Computed values

Sb3Te2 (space group R-3m, No. 166) by DFT (LDA) (remark: without LO-TO splitting) → top zone-centre optical mode 153 cm-1
ZrFeRhGa (space group F-43m, No. 216) by DFT-PBEsol (remark: without LO-TO splitting) → top zone-centre optical mode 228 cm-1
TiNBr (space group R-3m, No. 166) by MACE-MPA-0+D3(BJ) (machine-learned potential) (remark: without LO-TO splitting) → top zone-centre optical mode 523 cm-1
PtAu5 (space group C2/m, No. 12), at 4 gigapascals by EAM (force field) (remark: without LO-TO splitting) → top zone-centre optical mode 146 cm-1
RbPN2 (space group Fd-3m, No. 227) by DFT-r2SCAN (remark: without LO-TO splitting) → top zone-centre optical mode 1284 cm-1
Ca10CuAg (space group I4/mmm), +2.4% biaxial strain in the (110) plane by PET-OMat-S (machine-learned potential) (remark: without LO-TO splitting) → top zone-centre optical mode 173 cm-1
Ag3P (space group Pmmn, No. 59) by MACE-MPA-0 (machine-learned potential) (remark: without LO-TO splitting) → top zone-centre optical mode 177 cm-1
α-SnS (space group Pnma), +3% biaxial strain in the (001) plane, other dimensions held by DFT (LDA) (remark: without LO-TO splitting) → top zone-centre optical mode 276 cm-1
CsYS2O8 (space group P-3m1, No. 164), constrained to the CsScS2O8 lattice by r²SCAN+D3(BJ)-ATM (remark: without LO-TO splitting) → top zone-centre optical mode 1313 cm-1
ScAuSe2 (space group P-3m1, No. 164) by DFT-PBEsol (remark: without LO-TO splitting) → top zone-centre optical mode 234 cm-1
CaScZn4 (space group Pmmm, No. 47), -1% equibiaxial strain in (001) by DFT-r2SCAN (remark: without LO-TO splitting) → top zone-centre optical mode 241 cm-1
CeSnO4 (space group P4/mmm, No. 123) by SevenNet-l3i5 (machine-learned potential) (remark: without LO-TO splitting) → top zone-centre optical mode 588 cm-1